transition-state theory with Eckart tunneling on ωB97M-V//ωB97X-D3(BJ) run on (EtCp)Rh(CO)2 + N₂H₄ gas-phase protolysis to Rh(NH₂NH)(CO)₂ + EtCpH, EtCpH: 1-ethylcyclopentadiene (remark: this method missed its lab check on rates) finished: log10(k_∞/k_coll) at 100 °C = -23.1, log10(k_∞/k_coll) at 200 °C = -19.4, log10(k_∞/k_coll) at 300 °C = -17.0, log10(k_∞/k_coll) at 400 °C = -15.2
transition-state theory with Eckart tunneling on ωB97M-V//ωB97X-D3(BJ) run on the gas-phase protolysis Ru(Me-amd)2(CO)2 + N2H4 → Ru(Me-amd)(NH2NH)(CO)2 + HMe-amd, HMe-amd: N,N'-dimethylacetamidine, Me-amd: N,N'-dimethylacetamidinate (remark: this method missed its lab check on rates; overstated, as the saddle lies below the reactants) finished: log10(k_∞/k_coll) at 100 °C = -7.1, log10(k_∞/k_coll) at 200 °C = -5.3, log10(k_∞/k_coll) at 300 °C = -4.8, log10(k_∞/k_coll) at 400 °C = -4.9